First-principles data

When a Ga atom (bonded to 4 O at 1.81 to 1.86 Å) (the lower in coupling of 2 such) in amorphous In-Ga-O with In:Ga = 1:5 (quenched sample no. 3, free of defects) is calculated with HSE06 on r2SCAN geometries (remark: such values missed their lab check; a learned potential made the glass), the ⁷¹Ga QCC (C_Q) is -17.3 MHz.